At the DD-RSH-CAM with spin-orbit coupling level, SrBeSiO4 [I-4] shows a calculated DD-RSH-CAM E_g(min. direct) − E_g(fundamental) of 0.00 eV.
At the DD-RSH-CAM with spin-orbit coupling level, rubidium germanium iodide (RbGeI₃) [R3c] shows a calculated DD-RSH-CAM E_g(min. direct) − E_g(fundamental) of 0.02 eV.
According to DD-RSH-CAM with spin-orbit coupling, CdGaSbS₄ [I4̄] has a calculated DD-RSH-CAM E_g(min. direct) − E_g(fundamental) of 0.33 eV.
According to DD-RSH-CAM with spin-orbit coupling, Cs₂RbHgH₄F [I4/mcm] has a calculated DD-RSH-CAM E_g(min. direct) − E_g(fundamental) of 0.00 eV.
At the DD-RSH-CAM with spin-orbit coupling level, PbAs₂O₆ [P3̄1m] shows a calculated DD-RSH-CAM E_g(min. direct) − E_g(fundamental) of 0.36 eV.
According to DD-RSH-CAM with spin-orbit coupling, ZnAlSbSe [Pmn2₁] has a calculated DD-RSH-CAM E_g(min. direct) − E_g(fundamental) of 0.01 eV.